Q: What does DFT (PBEsol) give for O interstitial at the Σ5 (210)[001] symmetric tilt GB in fcc Cu (one O atom per 0.14 nm² of boundary, pulled along its normal at 0 K with the lateral lattice held, 30-site bicrystal 3.6 Å across at its narrowest with boundaries 12 Å apart) (remark: not checked against measurements; less sure, as a step didn't converge; the boundary with O gave way in part first, so it may depend much on the loading steps)?
A: The change in the ideal tensile strength from the clean boundary's is -27.5 %.